r2SCAN meta-GGA gives LiBrF₆ in R3̄m a ΔE_f of -1.35 eV atom⁻¹. r2SCAN meta-GGA predicts that the Zr-Pt-Cu compound ZrPt₆Cu in P4/mmm (8 GPa) has a volume per atom of 14.9 Å³/atom. DFT (PBEsol) predicts that FeAl in R-3m (remark: not the ground state) has a net magnetization of 0.98 μB per atom. r2SCAN meta-GGA gives SrAs₂Se₃S in P1 (P1-type order, 36% pairs of dissimilar atoms) an energy relative to the P1 ordering with 54% unlike pairs of 14.77 meV/atom. PBEsol+U predicts that Cd₂CrAl₃O₈ (cadmium chromium aluminum oxide) in R3̄m has a net magnetization of 0.21 μB per atom. DFT (PBEsol) gives MoWN₂ (molybdenum tungsten nitride) in P6̄m2 (5 GPa) a density of states within about 0.4 eV of the Fermi energy of 0.531 states/eV per atom. r2SCAN meta-GGA gives BaPb2 in P-3m1 a density of 8.035 g/cm³, an average nearest-neighbour interatomic distance of 3.250 Å, a lattice constant a of 4.929 Å, a c of 5.418 Å and a ⟨d_NN⟩ (Pb site, 3-fold coordination) of 3.112 Å. DFT (PBEsol) gives GdLa2O4Cl in P4/mmm a largest single-site spin moment (m_max) of 6.830 μB. MS1 gives the Rh-Ni-Al compound Rh₄NiAl₅ in P4/mmm (using the Co₄NiAl₅ cell parameters) a calculated E_g of 0.00 eV. DFT (PBEsol) predicts that HgZn₃Te₄ (mercury zinc telluride) in I4̄2m has a volume per atom of 29.4 Å³/atom. PET-OMat-S (machine-learned potential) gives In₁₃C₂ (indium carbide) in R3̄m a ΔE_f of 0.38 eV atom⁻¹. r2SCAN meta-GGA gives Ta2WFe in P4/mmm (spins alternating (100) planes) a net magnetization of 0.00 μB per atom. HISS predicts that TaZrSe₂ (tantalum zirconium selenide) in P6₃/mmc has a volume per atom of 21.7 Å³/atom. DFT (PBEsol) gives Mg₂Cd₃ZnS₆ (magnesium cadmium zinc sulfide) in P2/m a volume per atom of 18.4 Å³/atom. PET-MAD-S 1.6 (machine-learned potential) gives Zr3Au2In in P4/mmm an elastic tensor component C44 of 57.68 GPa, a Poisson's ratio (Hill) of 0.359, a polycrystalline longitudinal sound velocity of 3.698 km/s, a polycrystalline transverse sound velocity of 1.734 km/s and a θ_D from elastic constants of 212.9 K. PET-OMat-S (machine-learned potential) gives Mg₃CoO₆ (magnesium cobalt oxide) in R3̄ a bulk modulus B_0 of 116 GPa. r2SCAN meta-GGA predicts that Hf₂Nb₂WC₅ (hafnium niobium tungsten carbide) in R3̄m has a density of states within about 0.4 eV of the Fermi energy of 0.255 states/eV per atom and an energy relative to the R3m ordering with 20% unlike pairs of -25.20 meV/atom. r2SCAN meta-GGA predicts that Y₂Co₅Sb₂ (yttrium cobalt antimonide) in P4/mmm has a net magnetization of 0.67 μB per atom. PBEsol+D3(BJ) predicts that CO2 in Pnma (at 1 GPa) has a calculated minimum direct band gap of 6.633 eV. PET-OMat-S (machine-learned potential) gives Ag2Cu5 in I4/mmm a ΔE_f of 0.05 eV atom⁻¹. BEEF-vdW gives Ba₃Cu₄Sb₄ (barium copper antimonide) in C2/m a density of states within about 0.4 eV of the Fermi energy of 0.243 states/eV per atom. revPBE0 gives In₄PAsSb₂ in C2 (remark: doubtful: it includes the strain energy of another functional's geometry) a ΔE vs. P4̄m2 order of -6.029 meV/atom. r2SCAN meta-GGA predicts that Pb₂SiGe₂ in Cm (under uniaxial strain of -1% in the [100] direction) has a strain energy of 0.844 meV/atom and a uniaxial tensile stress (negative in compression) of -0.796 GPa. HSE06 hybrid DFT predicts that the Mn-Fe-Ni compound Mn₃Fe₂Ni₂ in Imm2 (10 GPa) has a net magnetization of 2.56 μB per atom. r2SCAN meta-GGA predicts that Hf₂SSeTe₂ in Pmm2 (1.5 GPa) has a volume per atom of 28.1 Å³/atom. DFT (PBEsol) predicts that K₄PtP₂ (potassium platinum phosphide) in R3̄m has a volume per atom of 32.9 Å³/atom. HSE12 predicts that Cd₃Hg₂Te₅ (cadmium mercury telluride) in Imm2 has a calculated E_g of 1.05 eV. HLE17 predicts that CrSCl (chromium thiochloride) in P3m1 (2 GPa) has a net magnetization of 1.00 μB per atom. When HgTe (F-43m) is measured, the Poisson's ratio is 0.35 (290 K, Hill average from single-crystal stiffnesses), the longitudinal speed of sound is 2.76 km/s (298 K) and the Debye temperature is 141.5 K. r2SCAN meta-GGA predicts that wurtzite mercury(II) telluride has an elastic tensor component C44 of 11.00 GPa, a Poisson's ratio (Hill) of 0.350, a polycrystalline longitudinal sound velocity of 2.737 km/s, a polycrystalline transverse sound velocity of 1.316 km/s and a θ_D from elastic constants of 133.9 K. TM gives the Mg-Sc-Fe compound MgSc₂Fe in P4/mmm (under biaxial strain of +2% in the (001) plane) a density of states within about 0.2 eV of the Fermi energy of 0.445 states/eV per atom and a mean in-plane normal stress in the tension-positive convention of 2.917 GPa. DFT-LDA predicts that Pb₂HgZn₂Te₅ (lead mercury zinc telluride) in R3m has a conduction-band effective mass of 0.42 m0. DFT (PBEsol) gives Tl₂NaSmCl₆ (thallium sodium samarium chloride) in Fm3̄m a calculated E_g of 0.00 eV.